Formula & System & Theory & Remark & Share of sites whose stable charge is +2 [%] & Share of sites whose stable charge is 0 [%] \\
\hline
an O vacancy in amorphous In-Mg-Zn oxide (In:Mg:Zn = 3:1:2) & 11 sampled sites that can trap electrons, Fermi level at the conduction band minimum & HSE06 & a learned potential made the glass; not checked against measurements & 91 & 9 \\